Y5ZrZn6 (Immm, #71)
functional: r²SCAN
formation energy: -0.4 eV/atom